TaAu3 (space group No. 187) by r²SCAN → volume 17.6 Å³ per atom
Ti4O (space group No. 221) by LDA → volume 13.5 Å³ per atom